We ran r²SCAN+rVV10 on the reaction HfCp(OMe)3 → Hf(C5H5)(OMe)2* + OMe* (HfCp(OMe)3 = (cyclopentadienyl)trimethoxohafnium) at a full inhibitor layer of acetic acid (bound by AcOH → C2H3O2* + ½ H2; 7.6 per nm²), less one molecule per cell, on pristine Ru(0001) (slab cell with a surface area of 1.57 nm²) (remark: not checked against measurements; a product has no bond to the surface, and might desorb; the inhibitors move aside, over an unknown barrier) and found that its reaction energy from the separated reactants to the adsorbed products is -0.43 eV.
When CCHCO(ads) → CHC(ads) + CO(ads) on Rh(111) is calculated with RPBE//rev-vdW-DF2 (remark: not checked against measurements), the reaction energy for separately adsorbed reactants and products is -0.71 eV.
When the reaction [C2H3O2]* + TiCl4 → Cl* + [C2H3O2]TiCl3 at a full inhibitor layer of acetic acid (bound by AcOH + OH* → C2H3O2* + H2O; 3.4 per nm²) on amorphous SiO<sub>2</sub> with 4.1 OH per 100 Å² of surface (slab cell with a surface area of 1.45 nm²) is calculated with r²SCAN+rVV10 (remark: not checked against measurements; one patch of a glass that a learned potential made; the separated products may be too high; the slab has a lower form), the ΔE<sub>rxn</sub> (separated reactants → separated products) is 0.27 eV.
We ran RPBE//r²SCAN+rVV10 on the reaction Hf(NO3)4 → HfN4O12* (with its ring open) on pristine Co(0001) (slab cell with a surface area of 0.84 nm²) (remark: not checked against measurements) and found that its adsorbed-product state energy with respect to the isolated reactants (with annealing of the surface) is -1.25 eV.
When the etch step (*Si)SiF3 → *SiF + SiF2(g) (SiF2 leaving; once the site has reacted with 2 F2) on Si(110), with one F on each top Si atom (1.25 nm² cell) is calculated with HSE06-D3(BJ)//r²SCAN+rVV10 (remark: r2SCAN+rVV10 missed its lab check on desorption; may include the relief of strain in an etched pit), the reaction energy ΔE with the products at infinite separation is 1.17 eV and the desorption energy E<sub>des</sub> of the volatile product is 0.23 eV.
We ran r²SCAN+rVV10 on the reaction O-[C6H15Si]* + MoCl5 → O-MoCl4* + [C6H15Si]Cl at a full inhibitor layer of butyl(dimethylamino)dimethylsilane (bound by SiMe2(nBu)(NMe2) + H* → SiC6H15* + C2H7N; 2.7 per nm²) on amorphous Al2O3 with 7.2 OH per nm² (1.11 nm² cell) (remark: not checked against measurements; one patch of a glass that a learned potential made; the slab has a lower form) and found that its reaction energy from the separated reactants to the adsorbed products is -0.20 eV.
We ran optB88-vdW//r²SCAN+rVV10 on the reaction ZrCl4 → ZrCl3* + Cl* at a full inhibitor layer of aniline (bound by aniline → C6H6N* + ½ H2; 2.0 per nm²) on pristine W(110) (slab cell with a surface area of 1.48 nm²) (remark: not checked against measurements; other bonds change too; the reference layer relaxed to a lower form) and found that its reaction energy from the separated reactants to the adsorbed products is -2.08 eV.
When the dissociation of adsorbed SiClI<sub>2</sub> into adsorbed SiClI and I on Si/Ti-terminated C54 TiSi<sub>2</sub>(131) (a < b < c setting) is calculated with r²SCAN+rVV10//rev-vdW-DF2 (remark: not checked against measurements), the reaction energy for separately adsorbed reactants and products is -1.33 eV.
When Al(CH<sub>3</sub>)F(ads) → AlF(ads) + CH<sub>3</sub>(ads) on Mo(110) is calculated with optB88-vdW//rev-vdW-DF2 (remark: this method puts whole depositions too far uphill), the reaction energy for separately adsorbed reactants and products is -0.51 eV.
When the reaction Si-H + HF → Si-F + H2 of one molecule with one Si-H bond in amorphous SiCN:H dielectric whose H atomic fraction is 21% (represented by Si<sub>46</sub>N<sub>32</sub>C<sub>26</sub>H<sub>28</sub>) (lowest among the bonds of this kind examined) is calculated with r²SCAN on r²SCAN+rVV10 geometries (remark: the same calculation in r2SCAN+rVV10 missed its lab check on reaction energies; the glass is a bond-switching model; this glass's gap and easiest reactions may be those of defects), the reaction energy (relative to the gas-phase molecule and pristine glass, by-product in the gas phase, negative if exothermic) is -1.60 eV.
We ran RPBE//r²SCAN+rVV10 on the reaction Si2Cl6 → Si(SiCl3)Cl2* + Cl* on clean TiN(100) surface (slab cell with a surface area of 1.16 nm²) (remark: not checked against measurements; the product is barely a minimum) and found that its reaction energy from the separated reactants to the adsorbed products is -0.26 eV.
We ran r²SCAN+rVV10 on the ligand transfer O* + SOCl2 → O-SOCl* + Cl*, which hands Cl to a top Zr atom (originally bonded to 6 O) on uncovered monoclinic ZrO<sub>2</sub> (-111) (A = 1.33 nm² per surface cell) (remark: not checked against measurements; the ligand ends on another atom) and found that its reaction energy from the separated reactants to the product is -3.24 eV.